First-principles data

DFT (PBEsol) gives Cu_Ge in Ba5SnGe2 (space group Fmmm) (site fraction 1/8) (remark: doubtful: two programs disagree under PBEsol) a net spin magnetic moment per cell of 1.123 μB.
hybrid DFT (HSE06) gives a neutral Cu interstitial in KH3Cu2S2O10 (space group C2/m) (36-atom cell) a calculated maximum gap around the Fermi energy of 2.119 eV, a calculated energy gap between occupied and unoccupied states of 0.355 eV, a net spin magnetic moment per cell of 3 μB and a max. atomic spin moment m_s of 0.780 μB.
DFT (PBEsol) predicts that ZrRhAs (space group F-43m) has a hole effective mass (harmonic mean over directions) of 0.367 m₀, a shear modulus (VRH average) of 62.35 GPa, a Young's modulus E in the Hill approximation of 165.9 GPa, an elastic modulus C11 of 227.6 GPa and an elastic modulus C12 of 130.9 GPa.
EAM (force field) gives the (10-10) surface of Fe2CoNi3 (space group P-3m1) (4.3 Å film) a surface energy σ of 1.9 J m-2.
DFT (PBEsol) predicts that Ga_Si (next to 2 Ge and 2 Si) in Sn5Ge3Si4 (space group Pm) (site fraction 1/8) has a mean density of states in a window of roughly ±0.4 eV centred on E_F of 0.145 states/eV per atom.
OFR2 predicts that Sb substituting for Si (site 2 of 3) in Ca2Pt3PdSi4 (space group C222) (1 in 12) has a mean density of states in a window of roughly ±0.4 eV centred on E_F of 0.435 states/eV per atom.
DFT (PBEsol) gives Zn3Pd5 (space group Cmmm) a mean density of states in a window of roughly ±0.4 eV centred on E_F of 0.410 states/eV per atom.
DFT (r2SCAN) predicts that Nb4Co3 (space group P6/mmm) has a mean density of states in a window of roughly ±0.4 eV centred on E_F of 1.010 states/eV per atom, a shear modulus (VRH average) of 114.2 GPa, a Young's modulus E in the Hill approximation of 292.1 GPa, an elastic modulus C11 of 405.1 GPa, an elastic modulus C12 of 128.0 GPa and an elastic modulus C13 of 122.3 GPa.
revTPSS predicts that Ti4Pt4AlInSb2 (space group I-4) (remark: doubtful: it includes the strain energy of another functional's geometry) has a formation energy per atom of -0.8 eV per atom.
rVV10 gives In_Sn (site 2 of 2) in ZrNbSn2S8 (space group Pm) (site fraction 1/8) a substitution energy of -0.1 eV.
hybrid DFT (HSE06) gives the (110) surface of Y3AlN (space group Cmcm) (6.8 Å film) an electron work function of 2.5 eV.
PET-OMat-S (machine-learned potential) predicts that Ir8AgPtCu2 (space group Imm2) has a formation energy per atom of 0.2 eV per atom.
N12 predicts that Va_Mg (q = 0) in MgPt5Ga (space group P4/mmm) (28-atom cell, chemical potentials of the pure elements) (remark: doubtful: it includes the strain energy of another functional's geometry) has an E_f of 3.7 eV.
DFT (PBEsol) gives a neutral Y-on-Au antisite (next to 4 Al, 5 Au and 1 Y) in YAu8Al4 (space group P-1) (26-atom cell) a mean density of states in a window of roughly ±0.4 eV centred on E_F of 0.321 states/eV per atom.
hybrid DFT (HSE06) predicts that Si_Al in Ti5Al2C3 MAX phase (site fraction 1/8) has a substitution energy of -0.3 eV.
SOGGA predicts that VCo2Ga3 (space group P4/mmm) has a mean density of states in a window of roughly ±0.2 eV centred on E_F of 0.635 states/eV per atom.
DFT (PBEsol) gives TaW3N4 (space group C2) a formation energy per atom of -0.6 eV per atom.
DFT (PBEsol) gives Zn substituting for In in Mg3HfIn4 (space group C2/m) (1 in 16) a cell parameter a of 6.317 Å, a length of lattice vector b of 6.307 Å, a lattice constant c of 9.149 Å, an average distance from the dopant site to its 12 nearest neighbors of 3.069 Å and an atomic volume change ΔΩ/Ω_0 of -1.126 %.
DFT (r2SCAN) predicts that Sr_Rb (site 2 of 2) in ordered Cs0.2Rb0.8I (space group R-3m) (site fraction 1/12) (remark: doubtful: the moment doesn't fit the electron count, so bands are partly filled on this k-mesh) has a calculated maximum gap around the Fermi energy of 4.136 eV and a calculated energy gap between occupied and unoccupied states of 0.000 eV.
LAK predicts that the (010) surface of MgHg2SeTe2 (space group Cm) (9.0 Å film) (remark: doubtful: it includes the strain energy of another functional's geometry) has a surface energy σ of 0.2 J m-2.
DFT (PBEsol) predicts that AgCu6Ge (space group Amm2) has an average volume per atom of 12 A^3/atom.
mBEEF gives ScHfPd6 (space group P4/mmm) an average volume per atom of 16 A^3/atom.
DFT (r2SCAN) predicts that WSi5C5N (space group P1) (dopants close together) (remark: doubtful: the cell, or its vacuum, may be too small for this result) has an E(pair) − E(isolated defects) of 0.004 eV.
DFT (r2SCAN) gives a (100) film of Pd2Au3In2 (about 9 Å thick (on the ordered crystal's own axes), with Sn for the outermost Pd) an electron work function of 4.4 eV.